Simulation summary

| Crystal | Space group | Case | Method | Result |
|---|---|---|---|---|
| BaAg2S2 | P-3m1 | La on Ba's site, in the growth that favours it most | r2SCAN with HSE06 band edges | defect formation energy of the +1 charge state for E_F at the valence band edge -0.29 eV; defect formation energy of the 0 charge state for E_F at the valence band edge 1.66 eV |
| Nb2.25Hf0.75Si2 | P4/mbm | random solid solution | r²SCAN | cell volume per atom 16.3 A^3/atom |